Calculated properties

PBE0-D3(BJ) predicts that the gas-phase reaction LuBr3 → LuBr2 + Br has a Lu-Br distance to the leaving ligand in the reactant of 2.537 Å, a total Wiberg-Mayer bond order to the leaving ligand of 1.03, a relaxed force constant of the bond that breaks of 177 N/m, a Bader charge on the leaving ligand in the reactant of -0.68 e and an electronic dissociation energy to unrelaxed fragments of 452 kJ/mol.